Simulation summary

Within LDA on r2SCAN+rVV10 geometries, a free-standing (001) film of 6 cation layers cut from polar orthorhombic (Pca21) ZrO2 (polar axis c, 1×2 cell, with 2 × (OH⁻ added on the positive face and H⁺ added on the negative face), doped with 1 La for Zr and 1 interstitial H per 53 Å² cell, dopants in the outermost cation layer at the polarization's negative face) (remark: not checked against measurements) is found to have an E_sol (from H₂O and hexagonal La₂O₃, releasing m-ZrO₂) of -2.301 eV per La.